{"formula": "a stack of α-In2Se3 (fourfold side down), α-In2Se3 (fourfold side down) and α-In2Se3 (fourfold side up) (bottom to top) in AbBcA CaAbC BaCcB stacking", "case": "sites lettered from the bottom, anions in capitals", "xc": "DFT (LDA)", "remark": "not checked against measurements; rough, as the gap is nearly or fully closed; the LDA lacks long-range dispersion", "Eb per interface [meV Å⁻²]": 11.30}
{"formula": "5-layer stack of BN in Ab Bc Ab Bc Ca stacking", "case": "stacking listed bottom to top, anions in uppercase", "xc": "r²SCAN+rVV10", "remark": "not checked against measurements", "Eb per interface [meV Å⁻²]": 21.53}
{"formula": "4 ML WSe2 with layer sequence (AbA)(BcB)(CaC)(BcB)", "case": "stacking listed bottom to top, anions in uppercase", "xc": "DFT (LDA)", "remark": "not checked against measurements; the LDA lacks long-range dispersion", "Eb per interface [meV Å⁻²]": 12.47}
{"formula": "5-layer stack of WS2 in AbA BcB CbC AcA CaC stacking", "case": "stacking listed bottom to top, anions in uppercase", "xc": "DFT (LDA)", "remark": "not checked against measurements; the LDA lacks long-range dispersion", "Eb per interface [meV Å⁻²]": 12.39}